Simulation summary

Q: What does r2SCAN+rVV10 give for a free-standing slab model of the (110) surface of polar orthorhombic Pmn2_1 HfO2 containing 5 cation layers (indices referred to a 3.4 × 5.1 × 3.8 Å cell, in-plane lattice parameters optimized, as-cut areas used, clean surfaces) (remark: not checked against measurements; the film left that phase as it relaxed, and what it became depends on the search; the k-mesh can miss a band edge)?
A: The E_vac − E_VBM averaged over both surfaces is 7.50 eV, the electron affinity χ (two-surface average) is 2.61 eV and the theoretical VBM–CBM gap (counting any surface states) is 4.89 eV.